a single Ag adatom at an A step (with a square microfacet) of Au(111) by RPBE => energy at the step's foot relative to the terrace -0.425 eV
β-Si3N4(0001) with 6.0 NH2 and 6.0 NH per nm², band of the wag of NH2 bonded to Hf and Si (mixed with the twist of NH2 bonded to Hf and Si; the 2nd highest in wavenumber of 4 such; one mode per cell) at the reacting site after the step N-H* + HfBr4 → N-HfBr3* + HBr, 1.5 nm² cell by DFT-PBEsol (remark: not checked against measurements; the product may have lower forms) => infrared intensity (per cell, field normal to the surface) 6.6 km/mol
H/Ge(100)-(2×1) (1 ML, one H per dimer atom), C atom (in C9H17N2Zr; bonded to H, 2 C and Zr; one of 5 alike) of the adsorbed product of the step Ge-H* + ZrCp(NMe2)3 → Ge-Zr(C5H5)(NMe2)2* + HNMe2, coverage 0.78 per nm² by r2SCAN ΔSCF on r2SCAN+rVV10 geometries (remark: not checked against measurements; the product may have lower forms) => core-level C 1s binding-energy shift (relative to C bonded to H, 2 C and Zr in gaseous ZrCp(NMe2)3) -0.19 eV, initial-state part of the C 1s shift (relative to C bonded to H, 2 C and Zr in gaseous ZrCp(NMe2)3) 1.05 eV, final-state (screening) part of the C 1s shift (relative to C bonded to H, 2 C and Zr in gaseous ZrCp(NMe2)3) -1.24 eV
the second transition state in the aqueous cleavage of the Si-N bond of SiCl(OH)2-NHSiH3 (a cluster model of nitride with leftover Cl) by water (helped by NH3), 3 further explicit waters, etchant at 1 mol/L, associative path; at this point: H transfer by ωB97M-V/SMD//B3LYP-D4 => Si-N Wiberg bond order (bond to the leaving group) 0.52, intrinsic atomic orbital charge on the central Si 1.69 e, intrinsic atomic orbital charge on the leaving N -1.04 e
amorphous-phase InGaZnO₄, In atom (neighbours O at 2.14, 2.15, 2.16, 2.18, 2.19 and 2.20 Å; nearest metal Zn at 2.95 Å; 3.23 Å from the defect) at an O vacancy with one H 2.7 Å away (charge 0; as H on metal; the missing O was bonded to 1 In, 1 Ga and 1 Zn; the metals nearest to the vacant site are In at 2.0 Å, Zn at 2.1 Å, Zn at 2.3 Å, Zn at 3.1 Å and In at 3.2 Å) by HSE06 on r2SCAN geometries (remark: a learned potential made the glass; the structure isn't a minimum in HSE06; it may ionize in a larger cell; this form is never the stable one in HSE06) => net s spin on the atom (in its PAW sphere) 0.004 electrons, net p spin on the atom (in its PAW sphere) 0.000 electrons, net d spin on the atom (in its PAW sphere) 0.000 electrons
baddeleyite-type hafnia, Rhᵢ, charge 0, spin 1/2, about C1 symmetry, nucleus: Hf with 7 O at 2.13 to 2.26 Å and 1 Rh at 2.46 Å, 2.46 Å from the atom with the most spin by PBEsol on HSE06 geometries (remark: this charge is never the stable one) => net spin on the atom (in its Voronoi cell) -0.012 electrons
amorphous oxide with a metal composition of In:Ga:Zn = 2:1:2, O atom (bonded to 1 Ga and 3 Zn; 3.65 Å from the defect) at interstitial H (charge -1; as H on metal; nearest metals Zn at 1.6 Å, Ga at 1.8 Å, In at 2.8 Å, In at 3.1 Å and In at 3.3 Å) by DFT (r2SCAN) (remark: not checked against measurements; a learned potential made the glass; usually not the lowest form at this charge; without the cell's charged background, about 0.2 eV higher per unit of positive charge; with the core hole its sign may differ) => initial-state O 1s binding-energy shift (relative to its element's mean in the defect-free film) -0.21 eV, initial-state O 1s binding-energy shift (relative to the same atom without the defect) -0.69 eV
gaseous TiCl(NH2)3, name: triamidochlorotitanium by binary-encounter-Bethe (BEB) theory on G0W0 levels//ωB97X-D3(BJ) (remark: not checked against measurements) => electron-impact ionization rate coefficient (Maxwellian electrons, kT = 2 eV) 4.8e-16 m³/s, electron-impact ionization rate coefficient (Maxwellian electrons, kT = 3 eV) 3.9e-15 m³/s, electron-impact ionization rate coefficient (Maxwellian electrons, kT = 5 eV) 2.4e-14 m³/s, electron-impact ionization rate coefficient (Maxwellian electrons, kT = 10 eV) 1.2e-13 m³/s